DFT results

| Compound | Case | Method | Remark | Result |
|---|---|---|---|---|
| 4H-CSi | vanadium-for-Si substitution adjacent to the H interstitial, 4H phase, +2 charge state, C_3v configuration | RPBE at r2SCAN's lattice | further local modes may be missing | hydrogen–carbon bond distance in the defect center 1.094 Å |
| diamond (C) | Be at a substitutional site adjacent to the H interstitial, defect charge -1, Cs point symmetry | HSE06 at r2SCAN's lattice | - | hydrogen–carbon bond distance in the defect center 1.124 Å; beryllium–hydrogen bond distance in the defect center 1.221 Å |